Simulation summary

crystal, symmetry, theory, calculated band-gap energy [eV]
rhombohedral ScGe4Te2, R-3m, r2SCAN meta-GGA, 0.0
orthorhombic CaSn2O3, Pnma, HSE06 hybrid DFT, 2.1
monoclinic K2TiSeS2, C2/c, HSE06 hybrid DFT, 2.1
alpha-BaZr(PO4)2, C2/m, HSE06 hybrid DFT, 6.2